Computed values

orthorhombic ZrFeSi(001) surface [Pnma], Zr-terminated, with Si beneath; r2SCAN; work function Φ: 3.77 eV
ottemannite ditin trisulfide(100) surface, terminated by Sn (out of SnS), with S (out of SnS), S, Sn (out of SnS), S (out of SnS) and SnS beneath, from the bulk band edges; r2SCAN+rVV10; E_vac − E_CBM: 3.98 eV; vs experiment: Sn2S3 (Pnma): electron affinity = 3.56 eV (single crystal, 300 K, XPS and IPES)
trigonal ordered Cd0.2Zn0.8S [P3m1], hole trapped by its own lattice distortion; r2SCAN (remark: no self-trapped carrier was found); trapping energy E_trap: 0.00 eV
monoclinic tritin tetraoxide [P21/c], O vacancy defect, reduced coordinates (0.23, 0.68, 0.5), position 4e; HSE06 (remark: further charges may be stable); E(2+/0) - E_VBM: 0.88 eV; E_CBM - E(2+/0): 1.63 eV; E(0/1-) - E_VBM: 2.21 eV; E_CBM - E(0/1-): 0.30 eV
triclinic UTe4Br5(010) surface [P-1], Br-terminated, with Br and Te beneath; r2SCAN+rVV10; outward displacement of the outermost Br atoms relative to the slab centre: -0.28 Å
tetragonal magnesium germanium diphosphide [I-42d]; r2SCAN; E_form: -0.40 eV per atom
orthorhombic Cu2SiSe2S(100) surface [Cmc21], Se-terminated, with Cu beneath; r2SCAN; outward displacement of the outermost Se atoms relative to the slab centre: 0.07 Å
tetragonal diplatinum silicide [I4/mmm], interchange of one Pt atom and one Si atom, charge: 0; r2SCAN; antisite pair formation energy (nearby sites): 4.13 eV
inverse spinel magnesium gallium oxide [P4122], Mg interstitial, optimal growth conditions for forming the defect; r2SCAN with HSE06 band edges (remark: further charges may be stable); formation energy for EF in the middle of the band gap: 1.59 eV
monoclinic Ca2Ge3O8 [C2/m], O interstitial, optimal growth conditions for forming the defect; r2SCAN with HSE06 band edges; formation energy for EF in the middle of the band gap: 2.61 eV
MgS [R3m], Fe on Mg's site, site 3a at 0 0 0, in the growth that favours it most; r2SCAN with HSE06 band edges; formation energy (charge +1, Fermi level at VBM): -1.39 eV; formation energy (charge 0, Fermi level at VBM): 0.41 eV; formation energy (charge -1, Fermi level at VBM): 4.46 eV
hexagonal niobium(IV) selenide [P-6m2], layer: kind 2 of 3; r2SCAN+rVV10; energy of exfoliation: 23.7 meV/Å^2; exfoliation energy: 83 meV per atom; exfoliation energy for a more favorable stacking order: 24.2 meV/Å^2; monolayer IP: 5.61 eV
tellurobismuthite (dibismuth tritelluride), Bi antisite on the Te site, 6c (0, 0, 0.21); HSE06; E(0/1-) - E_VBM: 0.00 eV; E_CBM - E(0/1-): 0.87 eV
beta-Ga2Se3 [Cc], Ga vacancy, site 4a at 0 0.09 0, in the growth that favours it most; r2SCAN with HSE06 band edges; formation energy for EF in the middle of the band gap: 0.92 eV
h-BN [P63/mmc], C on B's site; HSE06 (remark: shallow levels aren't counted); maximum stable charge: 1 e; minimum stable charge: -1 e
β-copper divanadate(011) surface, O-terminated, with O and 3 O beneath, from the bulk band edges; r2SCAN; VBM depth below vacuum: 7.77 eV
α-bismuth sesquioxide [P21/c], N-for-O substitution, reduced coordinates (0.28, 0.2, 0.21), position 4e; r2SCAN with HSE06 band edges; E(0/1-) - E_VBM: 0.96 eV; E_CBM - E(0/1-): 2.41 eV
SrGeO3 [Pm-3m], (110) surface, ending in half a plane of O over SrGeO; r2SCAN; outward displacement of the outermost O atoms relative to the slab centre: -0.06 Å
Ga0.867Mo0.133As [F-43m], random alloy; r2SCAN; mixing energy: 48.0 meV per atom; solid-solution interaction parameter W: 0.831 eV per shared site; spin magnetisation per atom: 0.20 μ_B/atom; mass density: 5.34 g/cm³; relative volume of mixing ΔV_mix/V_Vegard: 1.0 %
tetragonal barium ditelluride(112) surface [I4/mcm], Te-terminated, with Ba2Te2 beneath; r2SCAN+rVV10; mean tensile surface stress (τ11 + τ22)/2: 0.4 N/m
monoclinic ordered Sc0.25Al0.75N [Cm], Al antisite on the Sc site; r2SCAN with HSE06 band edges (remark: further charges may be stable; Its formation energy is below zero at every Fermi level, so either the crystal takes up this defect in bulk, or a competing phase that would limit it isn't listed); full width at half maximum of the emission band at 300 K for electron capture at charge +1: 0.57 eV
rhombohedral InSb2Te4 [R-3m], neutral Te vacancy defect, 6c site (0, 0, 0.13), under Te-rich conditions; r2SCAN+rVV10; formation energy before geometry optimization: 1.34 eV
monoclinic ReOF2 [C2/m]; r2SCAN+rVV10; calculated monolayer bandgap Eg: 0.00 eV
LaBi0.767Te0.233 [Fm-3m], random solid solution; r2SCAN+rVV10; E_form: -1.45 eV per atom
triclinic V7S8 [P-1], neutral vanadium vacancy defect, under V-rich growth conditions, 1a site at x = 0, y = 0, z = 0; r2SCAN; formation energy before geometry optimization: 1.98 eV; change in net magnetic moment: -3.6 Bohr magnetons
orthorhombic BiCu3O2(SeO3)2I [Pmmn]; r2SCAN+rVV10; energy of exfoliation: 40.6 meV/Å^2; exfoliation energy: 84 meV per atom; monolayer IP: 4.97 eV
orthorhombic ordered Sr0.25Ca0.75Te(201) surface [Cmmm], SrCa3Te4-terminated, with SrCa3Te4 beneath; r2SCAN+rVV10; calculated surface band gap: 1.92 eV
monoclinic Ca4Al2Si2O11 [C2], Li-for-Ca substitution, site at 0 0 0, multiplicity 2, Wyckoff letter a; r2SCAN with HSE06 band edges (remark: further charges may be stable); zero-phonon line (ZPL) for electron capture at q = 0: 5.16 eV; E_rel (e⁻ capture at q = 0): 1.23 eV; ⟨ħω⟩ (e⁻ capture, initial q = 0): 70 meV; lower bound on the Huang–Rhys factor S for electron capture in charge state 0: 17.7; classical barrier for nonradiative electron capture in the 0 charge state: 3.12 eV; PL band maximum ħω_max for radiative capture of a CBM electron in charge state 0: 3.92 eV
carborundum, O_i migration, 4H, charge state 0; RPA+ on r2SCAN's orbitals (remark: this method missed its lab check); migration energy within the (0 0 1) plane: 2.88 eV
orthorhombic platinum dibismuthide(010) surface, Bi-terminated, with Pt beneath; r2SCAN+rVV10; E_surf: 0.88 J m-2
zinc-blende gallium monoarsenide [F-43m], pair made of an In-for-Ga substitution and a Te-for-As substitution; r2SCAN; binding energy Eb (positive if bound) for In_Ga^0 + Te_As^1+ -> (In_Ga–Te_As)^1+: -0.01 eV
orthorhombic lanthanum orthotantalate(100) surface, LaTaO4-terminated, with LaTaO4 beneath; r2SCAN; energy of filled surface states above the top of the valence band: 0.45 eV; mean tensile surface stress (τ11 + τ22)/2: 0.5 N/m